Computed values

[DFT-HSE06] Hf2GeSeS4 (P3m1): average volume per atom = 26.9 Å3/atom
[DFT-r2SCAN] V4N5(1 3 0) surface (I4/m): vacuum work function = 4.26 eV
[r2SCAN+rVV10] Cs2CaSnBr6 (P21/c): net spin moment = 0.00 μB/atom
[RPBE] TiNi6Pt4ZnAl8(1110) surface (P4mm): DFT-RPBE adsorption energy E_ads of C = 2.65 eV
[DFT-HSE06] LiCd2Zn2AlS6 (P1): theoretical minimum vertical gap between the valence and conduction bands = 3.42 eV
[G0W0 with the Bethe-Salpeter equation (from r2SCAN)] Li2MgBr4 (Fmmm) (remark: estimated for the indirect exciton, with the direct one at 5.91 eV): theoretical optical bandgap at the G0W0/BSE level = 5.81 eV
[DFT-r2SCAN] Mg4W13Ru12 (I-43m), (211) surface: surface energy per unit area = 2.73 J m⁻²
[DFT-HSE06] YSF (P2_13): theoretical minimum vertical gap between the valence and conduction bands = 5.34 eV
[DFT-r2SCAN] Sr5Si2N6 (C2/c): enthalpy of formation = -1.20 eV per atom
[r2SCAN+rVV10] Na4Au2Se (I4/mmm): enthalpy of formation = -0.64 eV per atom
[DFT-HSE06] PbNd6O4(PO4)4 (P-1): calculated density = 5.87 g/cc
[DD-r2SCANH with spin-orbit coupling] Bi2Hg3OF10 (P1): theoretical band-gap energy = 5.43 eV